DFT results

BiCu4As3S4 (space group Pm, No. 6), biaxial ε∥ = +1.6%, (001) plane
functional: PBEsol
lattice constant a: 5.499 Å
lattice parameter b: 3.922 Å
unit cell dimension c: 11.32 Å
theoretical density: 5.551 g/cc
mean NN distance: 2.303 Å
shortest bond length from As to its first coordination sphere: 2.287 Å

hexagonal MgCsCl3, biaxial ε∥ = -1.2%, (0001) plane
functional: PBE
lattice constant a: 7.358 Å
unit cell dimension c: 6.271 Å
theoretical density: 2.977 g/cc
mean NN distance: 2.750 Å
shortest bond length from Cs to its first coordination sphere: 3.682 Å
longest center-to-vertex distance in the Cs coordination polyhedron: 3.876 Å
lab value: unstrained MgCsCl3 (hexagonal, CsNiCl3 type, P63/mmc): a = 7.269, c = 6.187 Å (single crystal, X-ray diffraction), density = 3.07 g/cm³ (single crystal, directly measured density)

PtIrGe2 (space group Pmc21)
functional: PBEsol
lattice constant a: 3.675 Å
lattice parameter b: 6.180 Å
unit cell dimension c: 5.542 Å
theoretical density: 14.05 g/cc
mean NN distance: 2.468 Å
shortest bond length from Ir to its first coordination sphere: 2.466 Å

Ag3SBr (space group R3, No. 146)
functional: r2SCAN
lattice constant a: 6.764 Å
unit cell dimension c: 8.466 Å
theoretical density: 6.468 g/cc
mean NN distance: 2.583 Å
minimum distance from Ag to any other atom: 2.510 Å